According to PBE, CGe3Nb2Si2 [Cmm2] has a heat of formation of 0.27 eV per atom. At the PBE level, O10Sn3Ti2 [Cmmm] shows an a-axis length of 6.723 angstrom, a lattice parameter b of 6.733 angstrom, a unit-cell edge length c of 15.66 angstrom, a crystallographic density Dx of 5.735 g cm⁻³ and an average nearest-neighbour interatomic distance of 2.003 angstrom.